Si(001)-(2×1) surface terminated with hydrogen except at the reaction site, gain peak (mostly the symmetric B-H stretch of BH2 bonded to two Si) in the infrared difference spectrum (after less before, reacting groups only, field normal to the surface, 20 cm-1 line width) of the step BH3(g) → BH2* + H* (at neighbouring atoms of two dimers in one row (bare Si and bare Si)), simulation cell of 2.4 nm² by r2SCAN+rVV10 (remark: not checked against measurements; the product may have lower forms) => IR intensity increase ΔI per cell, as one line of the same peak height 5.3 km/mol
hydroxylated (101) face of α-cristobalite SiO$_{2}$ with 4.9 OH nm⁻² present as single silanols, gain peak (mostly the O-H stretch of OH bonded to Si) in the infrared difference spectrum (after less before, reacting groups only, field normal to the surface, 20 cm-1 line width) of the step Al-O-H* + HfCl4 → Al-O-HfCl3* + HCl (earlier: AlMe3 monomer binds at O-H and loses Me as CH4, then H2O replaces the grafted group's Me with OH, releasing CH4 (twice)), simulation cell of 1.6 nm² by r2SCAN+rVV10 (remark: not checked against measurements; the product may have lower forms) => IR intensity increase ΔI per cell, as one line of the same peak height 10 km/mol